Q: What does r2SCAN give for interstitial O at the coincidence interface of Al-terminated θ-CuAl2(001) with Ti(0001) (one solute per 1.08 nm² of interface, lattice-matched at 3:15 surface cells with a 15° twist, mismatch strain of 0.1% and -3.6% taken up by Ti) (remark: not checked against measurements; an idealized interface, with no sites tried inside the Ti; the partner has distorted; the host has moments that may be an artifact; the interface was relaxed in a higher electronic state; the fracture surfaces are metastable; the conductor would break within itself first)?
A: The free-surface segregation energy from an interstitial site in bulk CuAl2 (negative if bound) (solute on the CuAl2 fracture surface) is -0.96 eV.

Task: estimate the r2SCAN+rVV10 result for interstitial H at the coincidence interface of Al-terminated θ-CuAl2(001) with two sheets of graphene (one solute atom per 1.08 nm², matched at 3:20 surface cells, rotated by 15°, graphene strained by 3.5% and -0.4%) (remark: not checked against measurements; an idealized interface, with no sites tried inside the graphene).
Answer: free-surface segregation energy from an interstitial site in bulk CuAl2 (negative if bound) (solute on the graphene fracture surface) 0.98 eV

Q: What does r2SCAN give for interstitial O at the metastable form of the coincidence interface of Al-terminated θ-CuAl2(001) with N-terminated WC-type TaN(0001) (1.08 nm² of interface per solute atom, surface cell ratio 3:15, relative rotation 15°, residual TaN strain 0.1% / -3.7%) (remark: not checked against measurements; an idealized interface, with no sites tried inside the TaN; the clean interface may be only metastable; a lower structure may exist; the fracture surfaces are metastable; the host has moments that may be an artifact; the conductor would break within itself first)?
A: The free-surface segregation energy from an interstitial site in bulk CuAl2 (negative if bound) (solute on the TaN fracture surface) is 0.73 eV.